vdW-DF-cx gives Bi3 In4 N1 (P-43m) (remark: doubtful: the cell and its end members may not have kept one structure) a ΔH_mix relative to InN (F-43m) and InBi (F-43m) of 184.2 meV/atom.